First-principles data

We ran DFT-LDA on Mg2SSe [P3m1] and found that its lowest optical phonon at the zone centre (negative if imaginary) is 69.28 cm⁻¹.
We ran GGA-PBE on LiSbS2 [R-3m] and found that its lowest optical phonon at the zone centre (negative if imaginary) is 36.73 cm⁻¹.
When rocksalt sodium bromide [Fm-3m] (+1.5% biaxial strain in the (001) plane) is calculated with GGA-PBEsol, the lowest optical phonon at the zone centre (negative if imaginary) is 119.3 cm⁻¹.
We ran MACE-MPA-0 (machine-learned potential) on an isolated sheet of niobium diselenide (+1% uniaxial strain in its plane, at right angles to a shortest lattice vector) and found that its lowest optical phonon at the zone centre (negative if imaginary) is 110.8 cm⁻¹.